Simulation summary

- Sn2MoO7 (P2_1/c): r²SCAN+rVV10 theoretical density 6.14 g/cm³, formation energy with respect to competing phases 26 meV/atom, cohesive energy Ec 5.27 eV atom⁻¹
- V2MoS6 (P6_3/mmc): r²SCAN+rVV10 (remark: the magnetic order is undecided) magnetization M 0.00 μB per atom
- Ni2Sb2Se5 (C2/m): r²SCAN+rVV10 maximum on-site magnetic moment 1.29 μ_B, magnetic polarization J 0.00 T, magnitude of the spin polarisation of the Fermi-level density of states 0.00 %, lowest energy among non-FM spin configurations, referenced to FM -98 meV per magnetic atom
- (101)-oriented LaMnSbTe surface (P4/nmm): r²SCAN+rVV10 surface energy γ 0.71 J/m^2
- ReB (Cmcm): r²SCAN enthalpy of formation -0.08 eV atom⁻¹
- SrCuIn5 (Amm2), no spin: r²SCAN theoretical density 6.72 g/cm³, cohesive energy Ec 2.83 eV atom⁻¹, electronic density of states at the Fermi level N(EF) 0.311 per eV per atom
- MgSiO2(TeO3) (P-1): r²SCAN+rVV10 calculated VBM–CBM gap 4.15 eV
- Li2NbN2F (P-3m1): r²SCAN elastic shear modulus 83 GPa, elastic modulus (E) 203 GPa
- Ti7Ge (Pnma): r²SCAN enthalpy of formation -0.23 eV atom⁻¹
- Cs4Mg3F10 (Cmce): G0W0 with the Bethe-Salpeter equation (from r²SCAN) calculated optical band gap (G0W0-BSE) 9.43 eV, G0W0-BSE energy of the first direct exciton 9.46 eV, calculated exciton binding energy included in the optical gap 1.41 eV
- LuNbO3 (Ima2): r²SCAN mean atomic volume 12.2 Å³/atom
- Li4As2O7 (P-1): DD-RSH-CAM with spin-orbit coupling calculated VBM–CBM gap 8.89 eV
- Li5Nb2O8 (P1): r²SCAN bulk modulus B 65 GPa
- Zn2AlO2(AsO4) (P2/c): r²SCAN+rVV10 enthalpy of formation -2.02 eV atom⁻¹
- Li3Ti3SbTe4 (R3m): r²SCAN mean atomic volume 23.5 Å³/atom
- Fe3O5 (C2/c): r²SCAN+U elastic shear modulus 78 GPa, elastic modulus (E) 204 GPa
- MgNb4FeGa18 (Cmmm): r²SCAN magnetization M 0.13 μB per atom
- MgTi3O4 (P-31m): r²SCAN+U magnetization M 0.00 μB per atom
- CuSn3As5 (P-1), spin polarization neglected: r²SCAN+rVV10 theoretical density 5.48 g/cm³, cohesive energy Ec 3.35 eV atom⁻¹, electronic density of states at the Fermi level N(EF) 0.099 per eV per atom
- double perovskite NiMnSc2O6: r²SCAN+U mean atomic volume 9.9 Å³/atom
- CsV3Se3 (P2_1/m), double counting: fixed, kelvin: 600: r²SCAN+DMFT at 600 K with a fixed double counting percentage of magnetic-ion-derived states at the poorer edge of the DMFT gap Eg, reported as 0 if Eg is zero or set by a wide band 0.00 %
- Ba2SrGe2 (P2_1/c): r²SCAN theoretical density 4.71 g/cm³, formation energy with respect to competing phases 24 meV/atom, cohesive energy Ec 3.39 eV atom⁻¹, electronic density of states at the Fermi level N(EF) 0.51 per eV per atom
- (111)-oriented ScCd2Sn surface (P4/mmm): r²SCAN+rVV10 surface energy γ 1.05 J/m^2
- oP10-CrB4: r²SCAN magnetization M 0.00 μB per atom
- Ir3Pt2P2 (I4_1/amd): r²SCAN+rVV10 theoretical density 16.84 g/cm³, formation energy with respect to competing phases 3 meV/atom, cohesive energy Ec 6.43 eV atom⁻¹, electronic density of states at the Fermi level N(EF) 0.30 per eV per atom
- ordered As2Se1.5S1.5 (P31m): optB86b-vdW theoretical density 4.10 g/cm³, formation energy with respect to competing phases 42 meV/atom [experiment: As2Se1.5S1.5 (amorphous): density = 3.92 g/cm³]
- HfZr2Se4 (Pnnm): r²SCAN+rVV10 theoretical density 7.25 g/cm³, cohesive energy Ec 5.72 eV atom⁻¹, electronic density of states at the Fermi level N(EF) 0.363 per eV per atom
- Cs3SiH3I2 (P3m1): r²SCAN magnetization M 0.00 μB per atom
- TlAuSe (Pmma): HSE06 with spin-orbit coupling calculated VBM–CBM gap 0.38 eV
- Ni2Pd3 (R-3m): r²SCAN calculated VBM–CBM gap 0.00 eV
- LaCoC (P4_2/mmc): r²SCAN bulk modulus B 114 GPa
- Co2MnO5(OH) (P1): r²SCAN bulk modulus B 81 GPa